Calculated properties

At the r²SCAN level, Co4Pt (I4/m, no. 87) shows a bulk modulus K of 206 GPa. According to r²SCAN, LiGeBO4 (I-4, no. 82) has a modulus of rigidity (G) of 63 GPa and a Young's modulus E of 156 GPa. According to r²SCAN, Ti6In2O (C2/m, no. 12) has a ΔHf of -0.84 eV per atom. At the r²SCAN level, V8Ga (R-3) shows a maximum magnetic moment on an individual atom of 0.94 μ_B, a μ_0M_s of 0.18 T and an unsigned degree of spin polarisation at EF of 10 %. According to r²SCAN, BaCu4O4 (P4/nbm, no. 125) (remark: the magnetic order is undecided) has a maximum magnetic moment on an individual atom of 0.37 μ_B, a μ_0M_s of 0.18 T, an unsigned degree of spin polarisation at EF of 95 % and a min(E_non-FM) − EFM of 0.0 meV per magnetic atom. At the r²SCAN level, the (130) surface of Ti6SiN4 (Cmcm) shows a γ_surf of 1.56 J m-2. According to r²SCAN, Al5O6(BO3) (Cmc2_1, no. 36) has a computed direct gap Eg^dir of 5.67 eV. At the r2SCAN+DMFT at 600 K with a fixed double counting, paramagnetic level, half-Heusler TiFeSb shows a DMFT gap in the paramagnetic phase of 0.0 eV, a maximum root-mean-square z component of the instantaneous local moment in DMFT of 1.87 μ_B and a DMFT persistent local moment of 1.03 μ_B.